{"compound": "IrSn₂", "space_group": "No. 225", "system": "(111)-oriented surface, 14.7 Å thin film", "method": "DFT (PBEsol)", "surface formation energy [J/m^2]": 0.88}
{"compound": "HfTiGe2Si2", "space_group": "C2", "system": "(100) surface, 8.7 Å film", "method": "MACE-MPA-0 (machine-learned potential)", "surface formation energy [J/m^2]": 1.44}
{"compound": "Ca₃CdO₄", "space_group": "No. 123", "system": "(110)-oriented surface, 9.5 Å thin film", "method": "DFT (r2SCAN)", "remark": "doubtful: it includes the strain energy of another functional's geometry", "surface formation energy [J/m^2]": 0.75}
{"compound": "In4AlP4As", "space_group": "R3m", "system": "(11-20) surface, 4.1 Å film", "method": "DFT (PBEsol)", "surface formation energy [J/m^2]": 0.55}
{"compound": "Si3C2Ge", "space_group": "Imm2", "system": "(100) surface, 9.6 Å film", "method": "DFT (PBEsol)", "surface formation energy [J/m^2]": 1.53}
{"compound": "ScCoTe", "space_group": "No. 216", "system": "(110)-oriented surface, 4.2 Å thin film", "method": "DFT (PBEsol)", "surface formation energy [J/m^2]": 1.34}
{"compound": "Nb3Co8", "space_group": "C2/m", "system": "(100) surface, 8.0 Å film", "method": "SevenNet-0 (machine-learned potential)", "surface formation energy [J/m^2]": 2.22}
{"compound": "ordered Sc₀.₅Al₀.₅N", "space_group": "No. 166", "system": "(11-20)-oriented surface, 7.6 Å thin film", "method": "PET-OMat-S (machine-learned potential)", "surface formation energy [J/m^2]": 2.60}
{"compound": "tantalum", "space_group": "No. 229", "system": "(111)-oriented surface, 4.7 Å thin film", "experiment": "Ta (bcc, Im-3m): mean surface energy 2.9 J/m² (best value, extrapolated to 0 K)", "method": "PET-OMat-S (machine-learned potential)", "surface formation energy [J/m^2]": 2.68}
{"compound": "epsilon-Cu₃Sn", "space_group": "No. 59", "system": "(100)-oriented surface, 4.3 Å thin film", "method": "DFT (PBEsol)", "surface formation energy [J/m^2]": 1.09}
{"compound": "aluminum arsenide", "system": "(110)-oriented surface, 10.1 Å thin film", "method": "DFT (r2SCAN)", "surface formation energy [J/m^2]": 0.87}
{"compound": "WPt₃", "space_group": "No. 139", "system": "(100)-oriented surface, 5.9 Å thin film", "method": "DFT (PBEsol)", "remark": "doubtful: it includes the strain energy of another functional's geometry", "surface formation energy [J/m^2]": 2.91}
{"compound": "ordered InP₀.₅Sb₀.₅", "space_group": "No. 160", "system": "(11-20)-oriented surface, 8.9 Å thin film", "method": "DFT (PBEsol)", "remark": "doubtful: it includes the strain energy of another functional's geometry", "surface formation energy [J/m^2]": 0.46}
{"compound": "CoFe", "space_group": "R-3m", "system": "(11-20) surface, 5.1 Å film", "method": "PET-OMat-S (machine-learned potential)", "surface formation energy [J/m^2]": 2.41}
{"compound": "LaNiBN", "space_group": "No. 129", "system": "(001)-oriented surface, 22.4 Å thin film", "method": "RPBE", "remark": "doubtful: it includes the strain energy of another functional's geometry", "surface formation energy [J/m^2]": 0.64}
{"compound": "Sc3InAlN5", "space_group": "Imm2", "system": "(010) surface, 9.0 Å film", "method": "PET-OMat-S (machine-learned potential)", "surface formation energy [J/m^2]": 0.91}
{"compound": "molybdomenite (lead selenite)", "system": "(001)-oriented surface, 19.2 Å thin film", "method": "PET-OMAD-S (machine-learned potential)", "surface formation energy [J/m^2]": 0.16}
{"compound": "Zn₂CdHg₃Te₆", "space_group": "No. 8", "system": "(010)-oriented surface, 6.7 Å thin film", "method": "SevenNet-l3i5 (machine-learned potential)", "surface formation energy [J/m^2]": 0.11}
{"compound": "Mn3Sn", "space_group": "P63/mmc", "system": "(0001) surface, 6.5 Å film", "method": "MACE-MPA-0 (machine-learned potential)", "surface formation energy [J/m^2]": 1.22}
{"compound": "AlCu", "space_group": "No. 166", "system": "(11-20)-oriented surface, 9.6 Å thin film", "method": "EAM (force field)", "surface formation energy [J/m^2]": 1.43}
{"compound": "Sn₂F₃I", "space_group": "No. 63", "system": "(110)-oriented surface, 8.1 Å thin film", "method": "PBEsol+D3", "surface formation energy [J/m^2]": 0.33}
{"compound": "θ-Al2O3", "space_group": "C2/m", "system": "(001) surface, 21.9 Å film", "experiment": "Al2O3 (phase not stated): mean surface energy 0.905 J/m² (face)", "method": "DFT (PBE)", "remark": "doubtful: it includes the strain energy of another functional's geometry", "surface formation energy [J/m^2]": 1.80}
{"compound": "TaRu₃", "space_group": "No. 221", "system": "(111)-oriented surface, 6.7 Å thin film", "method": "DFT (PBEsol)", "surface formation energy [J/m^2]": 2.71}
{"compound": "L12 ScAl3", "space_group": "Pm-3m", "system": "(111) surface, 9.4 Å film", "method": "DFT (PBEsol)", "surface formation energy [J/m^2]": 1.40}